Simulation summary

With r²SCAN, we obtain for BaAsO3 (P1) (remark: signs depend on the cell's orientation) a piezoelectric stress coefficient (e31) of -0.17 C/m², a piezoelectric stress coefficient (e32) of -0.29 C/m², a piezoelectric stress coefficient (e33) of -0.32 C/m², a piezoelectric stress coefficient (e34) of -0.12 C/m², a piezoelectric stress coefficient (e35) of -0.04 C/m² and a piezoelectric stress coefficient (e36) of 0.29 C/m².
Calculations on Bi3(TeO6)(BO3) (P63) with r²SCAN (remark: signs depend on the cell's orientation) yield a piezoelectric stress coefficient (e14) of 0.01 C/m², a piezoelectric stress coefficient (e15) of 0.26 C/m², a piezoelectric stress coefficient (e31) of 0.95 C/m² and a piezoelectric stress coefficient (e33) of 1.49 C/m².